Computed values

r2SCAN gives In2NP (space group No. 156) (under biaxial strain of -0.75% in the (0001) plane) (remark: without LO-TO splitting) a highest-frequency Γ mode without LO–TO splitting of 541 cm-1.
PBEsol predicts that NbTi2Zr3N6 (space group No. 156) has an E_form of -1.77 eV atom⁻¹.